## amorphous In-Ga-Zn oxide (In:Ga:Zn = 1:4:1), Ga atom (bonded to 4 O at 1.81 to 1.90 Å) (the higher in coupling of 2 such), defect-free, quenched sample 5
DFT (r2SCAN) results
remark: such values missed their lab check; a learned potential made the glass
quadrupole coupling C_Q of ⁷¹Ga: 16.9 MHz
field-gradient asymmetry η: 0.41

## amorphous Ga-Zn-O with Ga:Zn = 5:1, Ga atom (bonded to 5 O; to 4 O without the defect; 3.58 Å from the defect) at an O vacancy (charge +2; the missing O was bonded to 3 Ga; nearest metals Ga at 2.0 Å, Ga at 2.1 Å, Ga at 2.7 Å, Ga at 2.9 Å and Ga at 3.3 Å)
HSE06 on r2SCAN geometries results
remark: such values missed their lab check; a learned potential made the glass; includes a lasting rearrangement of the glass
quadrupole coupling C_Q of ⁷¹Ga: -13.4 MHz

## amorphous In-Ga-O with In:Ga = 1:5, Ga atom (bonded to 4 O; 3.89 Å from the defect) at an O vacancy (charge +2; the missing O was bonded to 2 In and 2 Ga; nearest metals Ga at 1.7 Å, Ga at 2.2 Å, In at 2.5 Å, In at 2.9 Å and Ga at 3.1 Å)
LAK on r2SCAN geometries results
remark: such values missed their lab check; a learned potential made the glass; includes a lasting rearrangement of the glass
quadrupole coupling C_Q of ⁷¹Ga: 19.5 MHz

## amorphous Ga-Zn-O with Ga:Zn = 2:1, Ga atom (bonded to 4 O; 3.71 Å from the defect) at an O vacancy holding one H (charge +1; as H on metal; the missing O was bonded to 2 Ga and 1 Zn; nearest metals Ga at 1.8 Å, Zn at 2.1 Å, Ga at 2.7 Å, Ga at 3.6 Å and Ga at 3.6 Å)
LAK on r2SCAN geometries results
remark: such values missed their lab check; a learned potential made the glass
quadrupole coupling C_Q of ⁷¹Ga: -15.3 MHz

## amorphous In-Ga-Zn-O (In:Ga:Zn = 1:2:1), Ga atom (bonded to 5 O; 2.38 Å from the defect) at interstitial H (charge +1; as a hydroxyl; nearest metals Ga at 2.4 Å, Zn at 2.6 Å, Ga at 2.7 Å, Ga at 3.3 Å and In at 3.4 Å)
LAK on r2SCAN geometries results
remark: such values missed their lab check; a learned potential made the glass
quadrupole coupling C_Q of ⁷¹Ga: -12.0 MHz

## amorphous InGaZnO4 cooled from the melt at 270 K/ps, Ga atom (bonded to 4 O; 3.25 Å from the defect) at interstitial H (charge +1; as a hydroxyl; nearest metals Zn at 2.3 Å, Zn at 2.5 Å, Ga at 2.7 Å, Ga at 3.0 Å and In at 3.0 Å)
HSE06 on r2SCAN geometries results
remark: such values missed their lab check; a learned potential made the glass
quadrupole coupling C_Q of ⁷¹Ga: -24.2 MHz

## amorphous In-Ga-Zn-O (In:Ga:Zn = 2:3:1), Ga atom (bonded to 4 O; to 5 O without the defect; 2.13 Å from the defect) at interstitial H (charge -1; as a hydroxyl; nearest metals Ga at 2.1 Å, Ga at 2.3 Å, In at 2.4 Å, Zn at 2.7 Å and Zn at 3.2 Å)
LAK on r2SCAN geometries results
remark: such values missed their lab check; a learned potential made the glass; the structure isn't a minimum in HSE06; metals trap two of the electrons, and in HSE06 such forms are almost never as stable as charge +1
quadrupole coupling C_Q of ⁷¹Ga: 23.6 MHz

## amorphous In-Ga-Zn oxide (In:Ga:Zn = 1:3:2), Ga atom (bonded to 4 O at 1.81 to 1.88 Å) (the highest in coupling of 3 such), defect-free, quenched sample 6
HSE06 on r2SCAN geometries results
remark: such values missed their lab check; a learned potential made the glass
quadrupole coupling C_Q of ⁷¹Ga: 20.0 MHz

## amorphous Ga-Zn-O with Ga:Zn = 1:1, Ga atom (bonded to 4 O at 1.84 to 1.94 Å), quenched structure 7, no defects
HSE06 on r2SCAN geometries results
remark: such values missed their lab check; a learned potential made the glass
quadrupole coupling C_Q of ⁷¹Ga: 25.5 MHz

## amorphous In-Ga-Zn oxide (In:Ga:Zn = 1:1:4), Ga atom (bonded to 4 O at 1.81 to 1.89 Å) (the higher in coupling of 2 such), defect-free, quenched sample 5
DFT (r2SCAN) results
remark: such values missed their lab check; a learned potential made the glass
quadrupole coupling C_Q of ⁷¹Ga: 11.7 MHz
field-gradient asymmetry η: 0.78

## amorphous Ga-Zn-O with Ga:Zn = 1:5, Ga atom (bonded to 4 O at 1.82 to 1.89 Å) (the higher in coupling of 2 such), quenched structure 5, no defects
HSE06 on r2SCAN geometries results
remark: such values missed their lab check; a learned potential made the glass
quadrupole coupling C_Q of ⁷¹Ga: -13.6 MHz

## amorphous Ga2O3, Ga atom (bonded to 5 O; 3.07 Å from the defect) at interstitial H (charge +1; as a hydroxyl; nearest metals Ga at 2.5 Å, Ga at 2.5 Å, Ga at 2.7 Å, Ga at 2.9 Å and Ga at 3.1 Å)
LAK on r2SCAN geometries results
remark: such values missed their lab check; a learned potential made the glass
quadrupole coupling C_Q of ⁷¹Ga: 21.1 MHz

## amorphous In-Ga oxide (In:Ga = 1:1), Ga atom (bonded to 5 O; 3.86 Å from the defect) at interstitial H (charge -1; as H on metal; nearest metals In at 1.8 Å, In at 2.1 Å, Ga at 2.7 Å, In at 3.2 Å and Ga at 3.4 Å)
DFT (r2SCAN) results
remark: such values missed their lab check; a learned potential made the glass; usually not the lowest form at this charge; includes a lasting rearrangement of the glass
quadrupole coupling C_Q of ⁷¹Ga: 19.0 MHz
field-gradient asymmetry η: 0.35

## amorphous In-Ga-O with In:Ga = 1:2, Ga atom (bonded to 4 O at 1.80 to 1.87 Å) (the higher in coupling of 2 such), quenched structure 8, no defects
HSE06 on r2SCAN geometries results
remark: such values missed their lab check; a learned potential made the glass
quadrupole coupling C_Q of ⁷¹Ga: 15.9 MHz

## amorphous In-Ga-Zn-O (In:Ga:Zn = 3:2:1), Ga atom (neighbours O at 1.87, 1.89, 1.95 and 2.20 Å; H at 1.62 Å; nearest metal Zn at 3.03 Å; 1.62 Å from the defect) at an O vacancy holding one H (charge -1; as H on metal; the missing O was bonded to 1 In, 1 Ga and 2 Zn; nearest metals Ga at 1.8 Å, Zn at 1.8 Å, In at 2.4 Å, Zn at 2.4 Å and Ga at 2.6 Å)
LAK on r2SCAN geometries results
remark: such values missed their lab check; a learned potential made the glass; it may ionize in a larger cell; metals trap two of the electrons, and in HSE06 such forms are almost never as stable as charge +1
quadrupole coupling C_Q of ⁷¹Ga: 10.1 MHz
field-gradient asymmetry η: 0.64

## amorphous Ga-Zn-O with Ga:Zn = 1:2, Ga atom (bonded to 4 O; 3.41 Å from the defect) at an O vacancy (charge 0; the missing O was bonded to 1 Ga and 2 Zn; nearest metals Zn at 1.3 Å, Ga at 1.6 Å, Zn at 2.2 Å, Zn at 3.4 Å and Ga at 3.4 Å)
LAK on r2SCAN geometries results
remark: such values missed their lab check; a learned potential made the glass
quadrupole coupling C_Q of ⁷¹Ga: -10.6 MHz

## amorphous In-Ga-Zn-O (In:Ga:Zn = 1:3:6), Ga atom (bonded to 5 O at 1.89 to 1.97 Å), quenched structure 5, no defects
HSE06 on r2SCAN geometries results
remark: such values missed their lab check; a learned potential made the glass
quadrupole coupling C_Q of ⁷¹Ga: -13.7 MHz

## amorphous In-Ga-Zn oxide (In:Ga:Zn = 4:1:1), Ga atom (bonded to 4 O; 3.34 Å from the defect) at interstitial H (charge -1; as H on metal; nearest metals Ga at 1.6 Å, In at 2.8 Å, In at 3.1 Å, In at 3.3 Å and Ga at 3.3 Å)
HSE06 on r2SCAN geometries results
remark: such values missed their lab check; a learned potential made the glass; usually not the lowest form at this charge
quadrupole coupling C_Q of ⁷¹Ga: -27.0 MHz

## amorphous In-Ga oxide (In:Ga = 3:1), Ga atom (bonded to 5 O; to 4 O without the defect; 3.21 Å from the defect) at an O vacancy (charge +2; the missing O was bonded to 2 In and 1 Ga; nearest metals In at 2.3 Å, Ga at 2.3 Å, In at 2.4 Å, Ga at 3.2 Å and In at 3.4 Å)
DFT (r2SCAN) results
remark: such values missed their lab check; a learned potential made the glass; includes a lasting rearrangement of the glass
quadrupole coupling C_Q of ⁷¹Ga: -9.0 MHz
field-gradient asymmetry η: 0.68

## amorphous In-Ga-Zn oxide (In:Ga:Zn = 1:1:2), Ga atom (bonded to 4 O at 1.82 to 1.87 Å), defect-free, quenched sample 8
DFT (r2SCAN) results
remark: such values missed their lab check; a learned potential made the glass
quadrupole coupling C_Q of ⁷¹Ga: -13.8 MHz
field-gradient asymmetry η: 0.73

## amorphous In-Ga-Zn-O (In:Ga:Zn = 2:1:3), Ga atom (neighbours O at 1.85, 1.86 and 1.90 Å; H at 1.57 Å; nearest metal Zn at 3.03 Å; 1.57 Å from the defect) at an O vacancy holding one H (charge +1; as H on metal; the missing O was bonded to 1 Ga and 2 Zn; nearest metals Ga at 1.8 Å, Zn at 1.9 Å, Zn at 2.1 Å, Zn at 2.9 Å and Ga at 3.3 Å)
LAK on r2SCAN geometries results
remark: such values missed their lab check; a learned potential made the glass
quadrupole coupling C_Q of ⁷¹Ga: 17.9 MHz
field-gradient asymmetry η: 0.85

## amorphous In-Ga-Zn-O (In:Ga:Zn = 3:1:1), Ga atom (with a share of the trapped electrons; neighbours O at 1.89, 1.91 and 1.95 Å; nearest metal In at 2.66 Å; 1.62 Å from the defect) at an O vacancy holding one H (charge -1; as H on metal; the missing O was bonded to 3 In and 1 Ga; nearest metals Ga at 1.6 Å, In at 1.8 Å, In at 2.3 Å, In at 2.7 Å and In at 3.4 Å)
DFT (r2SCAN) results
remark: such values missed their lab check; a learned potential made the glass; metals trap two of the electrons, and in HSE06 such forms are almost never as stable as charge +1
quadrupole coupling C_Q of ⁷¹Ga: -19.8 MHz
field-gradient asymmetry η: 0.87